{"formula": "GdCdTiSbO7", "sg": "Imma", "xc": "r²SCAN", "shortest Ti–O bond length [Å]": 1.94, "shortest Sb–O bond length [Å]": 1.96, "shortest Cd–O bond length [Å]": 2.19, "shortest Gd–O bond length [Å]": 2.25}